First-principles data

Al5 As4 In2 P3 [R3m], silicon substitutional on phosphorus (SiP) (next to 4 Al), 1 in 9
functional: HSE06
theoretical widest gap near the Fermi level: 1.526 eV
theoretical gap between filled and empty levels: 0.098 eV
largest spin moment on one atom: 0.212 μB

TiW2Al9 [Fmmm]
functional: r²SCAN
density: 6.065 g/cm³
mean distance to the nearest neighbour: 2.672 Å
lattice constant a: 5.365 Å
lattice constant b: 8.338 Å
lattice constant c: 16.12 Å
mean distance from Ti to its 12 nearest neighbours: 2.769 Å

Ca3 S1 Te2 [P6<sub>3</sub>/mmc]
functional: PET-OMat-S (machine-learned potential)
elastic constant C44: 19.88 GPa
Poisson's ratio (Hill average): 0.275
longitudinal speed of sound in a polycrystal: 4.297 km/s
transverse speed of sound in a polycrystal: 2.394 km/s
elastic Debye temperature: 256.4 K

CaSn2S3 [I4/mmm], (110) surface, 5.7 Å film
functional: rev-vdW-DF2
electron affinity: 2.8 eV